| compound | case | functional | shortest N-Mo distance from the solute [angstrom] | QTAIM charge of the N solute [e] | V_Voronoi of the N solute [Å^3] |
|---|---|---|---|---|---|
| N at the Σ11 (113)[1-10] symmetric tilt grain boundary in bcc Mo | most stable site, one solute atom per 0.99 nm² | DFT-r2SCAN | 2.12 | -1.52 | 10.0 |